Formula & Space group & Functional & Result \\
\hline
CaSnCl₆ & P312, trigonal & MACE-MPA-0 (machine-learned potential) & lowest optical phonon at the zone centre (negative if imaginary) 56.20 cm⁻¹ \\
Co₂PtAl₄ & R-3m, rhombohedral & EAM (force field) & lowest optical phonon at the zone centre (negative if imaginary) 79.22 cm⁻¹ \\
YNb₂Al₄ & I4/mmm, tetragonal & MACE-MPA-0 (machine-learned potential) & lowest optical phonon at the zone centre (negative if imaginary) 95.94 cm⁻¹ \\
ordered Ge₀.₅Si₀.₅O₂ & Pmmm, orthorhombic & PBEsol & lowest optical phonon at the zone centre (negative if imaginary) 159.0 cm⁻¹; mean electronic relative permittivity 3.866; long-wavelength refractive index (mean over directions) 1.966 \\